At the RPBE//rev-vdW-DF2 level, NO adsorbed on Mo(110) precovered with 1.1 PhMe per nm² (supercell area of 1.75 nm²) (remark: the same calculation in rev-vdW-DF2 missed its lab check on clean surfaces; the clean surface's cell may differ in width) shows a change in adsorption energy from the clean surface (positive if weaker) of 0.00 eV. According to RPBE//rev-vdW-DF2, H2 adsorbed on CHC-precovered Rh(111) with 4.0 CHC per nm² (supercell area of 1.01 nm²) (remark: the same calculation in rev-vdW-DF2 missed its lab check on clean surfaces; the surface itself rearranges; an adsorbed state may be short-lived; it may split as it lands) has a change in adsorption energy from the clean surface (positive if weaker) of 0.20 eV.